Calculated properties

Within DFT (LDA), a (0 0 1) slab of wolframite-type ScTaO4 (10.1 Å slab) is found to have an electron affinity of 3.79 eV. Si substituting for B in a sheet of BN (1 in 16) was studied in RPBE, where its electron affinity equals 2.72 eV. A sheet of HfTiS4 (P2/m) (1 layer) was studied in optB88-vdW, where its electron affinity equals 5.95 eV. Within DFT-PBEsol, the (010) surface of Sr2HfZrN4 (C2/m) (6.7 Å film) is found to have an electron affinity of 1.74 eV. Within DFT (LDA), a two-dimensional structure of SnGeS2Se2 (Pm) (3L) (remark: doubtful) is found to have an electron affinity of 5.76 eV. A (1 0 0) slab of Ga2AlP2Sb (I-4m2) (4.1 Å slab) was studied in DFT-PBEsol, where its electron affinity equals 3.84 eV. A two-dimensional structure of CrSiTe3 was studied in revPBE, where its electron affinity equals 4.32 eV. Within PBE+D3(BJ), a (1 1 0) slab of chalcopyrite CuAlTe2 (10.8 Å slab) is found to have an electron affinity of 4.07 eV. Within BLYP, a (11-20) slab of AlGaMgO4 (R3m) (6.3 Å slab) is found to have an electron affinity of 3.39 eV. A (11-20) slab of Al2CTe (R3m) (7.3 Å slab) was studied in DFT-PBEsol, where its electron affinity equals 3.94 eV. Within DFT-HSE06, a (1 0 0) slab of Li2ScInO4 (I-4m2) (8.5 Å slab) is found to have an electron affinity of 2.12 eV. A (0 0 1) slab of scheelite-type LuVO4 (I4_1/a) (11.0 Å slab) was studied in DFT-PBE, where its electron affinity equals 4.83 eV. Neutral Sn on the Se site in a sheet of SnSe2 (supercell of 36 atoms at an in-plane biaxial strain of +0.5%) was studied in PBE+D3(BJ) (remark: doubtful), where its electron affinity equals 5.14 eV. A two-dimensional structure of Al5InTeSe3S2 was studied in r2SCAN+D4 (remark: doubtful), where its electron affinity equals 3.66 eV. Within DFT-r2SCAN, a (1 0 0) slab of Cs2PdI6 (I4/mmm) (4.6 Å slab) is found to have an electron affinity of 4.85 eV. Within DFT-r2SCAN, a (11-20) slab of InGaAl2P4 (R3m) (3.9 Å slab) is found to have an electron affinity of 3.67 eV. A (1 0 0) slab of Sr2GaTaO6 (I4/m) (8.3 Å slab) was studied in HSE03, where its electron affinity equals 2.41 eV. Within DFT (LDA), a two-dimensional structure of Sn3S2Se4 (R3) (2L) (remark: doubtful) is found to have an electron affinity of 5.91 eV. Experimentally, AlN (wurtzite, P63mc) has an electron affinity of 1.9 eV (298 K). Within HSE06@PBE, the (110) surface of AlN (F-43m) (6.2 Å film) is found to have an electron affinity of 2.85 eV. Within DFT-PBEsol, a (1 1 0) slab of Na3Cl2Br (I4/mmm) (5.7 Å slab) is found to have an electron affinity of 1.91 eV. A (11-20) slab of ZnGeN2 (R3m) (9.7 Å slab) was studied in vdW-DF2, where its electron affinity equals 5.39 eV. A two-dimensional structure of SrBiS2F was studied in DFT-PBEsol, where its electron affinity equals 4.42 eV. Measurements on TiO2 (rutile, P42/mnm) find an electron affinity of 4 eV (single crystal, derived from Au barrier height, assuming effective mass 9 m0, Au Schottky barrier). Within DFT-PBEsol, a (0 1 0) slab of brookite (TiO2) (9.3 Å slab) is found to have an electron affinity of 5.15 eV. A (10-10)-oriented film of MgO (≈12 Å thick, Mg → Zn substitution at the outermost Mg sites) was studied in WC, where its electron affinity equals 3.43 eV.